An O atom (bonded to 2 In and 1 Ga; 3.98 Å from the defect) at an O vacancy (charge 0; the missing O was bonded to 2 In and 2 Zn; nearest metals Zn at 1.8 Å, In at 1.9 Å, Zn at 2.1 Å, In at 2.4 Å and Ga at 3.4 Å) in a-InGaZnO (In:Ga:Zn = 4:2:3) was studied in LAK on r²SCAN geometries (remark: such values missed their lab check; a learned potential made the glass), where its oxygen-17 quadrupolar coupling C_Q equals 4.53 MHz.

Cobalt replacing lanthanum (Co_La) in hexagonal La₂O₃ (charge +2, spin 3, about Cs symmetry, nucleus: O with 1 Co at 1.79 Å and 3 La at 2.61 to 2.77 Å, 1.79 Å from the atom with the most spin) was studied in r²SCAN on HSE06 geometries (remark: a lower, rearranged state exists; in a test radical the isotropic part was over 25% off the all-electron value), where its ¹⁷O isotropic hyperfine coupling constant equals -14.6 MHz and its uniaxial hyperfine constant b of the oxygen-17 nucleus (A∥ = a + 2b) equals 1.66 MHz.

A Ga atom (bonded to 4 O; 2.50 Å from the defect) at an O vacancy holding one H (charge -1; as H on metal; the missing O was bonded to 2 Ga and 1 Zn; nearest metals Ga at 1.7 Å, Zn at 2.0 Å, Ga at 2.5 Å, Zn at 3.0 Å and Ga at 3.1 Å) in a-Ga-Zn-O (cation ratio Ga:Zn = 2:1) was studied in LAK on r²SCAN geometries (remark: such values missed their lab check; a learned potential made the glass; metals trap two of the electrons), where its ⁷¹Ga quadrupolar coupling constant C_Q equals 31.2 MHz.

K on Si's site in CoSi2 in Fm-3m was studied in RPBE on r²SCAN geometries (remark: not checked against measurements), where its K impurity formation energy, referenced to bulk K and bulk Si equals 5.98 eV.

Within RPBE on rescaled PBEsol geometries, the I adatom on the (111) surface of Cu in Fm3̄m (step adsorption of I on unreconstructed Cu(557), A steps ({100} microfacets), 12.4 Å wide terraces, 1 I per 7.6 Å of step, binding to 2 Cu in the edge row, 2 at the step bottom and 1 in the terrace) (remark: not checked against measurements) is found to have an E − E(most stable terrace site) of -0.02 eV.

Chromium diffusion via vacancies in TiSi₂ in Cmcm (on the Ti site, paired with a V_Ti, axes a < c < b) was studied in PBEsol on r²SCAN geometries, where its local magnetic moment on Cr in the transition state equals 0.67 Bohr magnetons.

An O atom (of a hydroxyl; neighbours Zn at 2.01 Å (which has 4 O), Zn at 2.01 Å (4 O), Ga at 2.03 Å (5 O); H at 0.997 Å; 1.0 Å from the defect) at interstitial H (charge +1; as a hydroxyl; nearest metals Zn at 2.3 Å, Zn at 2.4 Å, Ga at 2.5 Å, Zn at 2.6 Å and Ga at 2.7 Å) in a-InGaZnO (In:Ga:Zn = 1:3:6) was studied in LAK ΔSCF on r²SCAN geometries (remark: a learned potential made the glass; without the cell's charged background, about 0.2 eV higher per unit of positive charge), where its XPS chemical shift ΔE_b of the O 1s level relative to its mean in the defect-free film equals 1.11 eV.

Within r²SCAN+rVV10, a zero-bias junction of FE HfO₂(001) (Pca2_1) with Ti-terminated TiN(111) on both sides (8 cation planes thick, rock-salt TiN strained to fit the film, abrupt single-domain model, polarization counted from cubic fluorite, with 1/2 O added and 1/2 H added for each outermost cation at its top interface, polarized away from the top interface, planes counted from the interface that the polarization points away from) (remark: not checked against measurements) is found to have a mean net Bader charge on the cations of cation layer 7 of 2.64 e and a mean net Bader charge on the cations of cation layer 8 of 1.89 e.

O_P-doped InAlP₂ (P-4m2) at 3.12% site fraction, 6.8×10²⁰ O/cm³ (ordered alloy supercell, periodic charge-neutral doping, pristine r2SCAN lattice constants, SOC not included) was studied in LAK on r²SCAN geometries (remark: not checked against measurements), where its magnetic moment per impurity atom equals 1 Bohr magnetons, its magnetic moment of the oxygen atom equals 0.09 Bohr magnetons and its spin moment on the atoms adjacent to O equals 0.27 Bohr magnetons.

Within DFT-LDA, cation-anion co-doped m-HfO₂ (P21/c), Sc on 6.25% of cation sites, H on 3.12% of anion sites (fully relaxed, single Hf₃₀Sc₂O₆₂H₂ SQS) (remark: not checked against measurements) is found to have an energy referenced to the polar Pca21 structure of -54.2 meV per formula unit.

Within r2SCAN meta-GGA, an As vacancy near the pseudomorphic In₀.₅Al₀.₅As/In₀.₅Ga₀.₅As(001) interface (0.7 Å into the In0.5Ga0.5As from interface 1, at a site bonded to 1 Al + 1 Ga + 2 In) (remark: one site in one model; the defect moves or rebonds away from this site; not converged with the cell's size; the same calculation in HSE06 missed its lab check) is found to have an effective correlation energy U for defect charge q = -2 of -0.06 eV.

Within r2SCAN meta-GGA, a Zn atom (bonded to 4 O; 3.34 Å from the defect) at an O vacancy holding one H (charge +1; as H on metal; the missing O was bonded to 2 Ga and 1 Zn; nearest metals Ga at 1.7 Å, Zn at 2.0 Å, Ga at 2.9 Å, Zn at 3.1 Å and Ga at 3.4 Å) in a-Ga-Zn-O (cation ratio Ga:Zn = 1:5) (remark: such values missed their lab check; a learned potential made the glass) is found to have a ⁶⁷Zn NMR quadrupolar coupling parameter C_Q of -19.4 MHz and an asymmetry parameter of the nuclear quadrupole interaction of 0.86.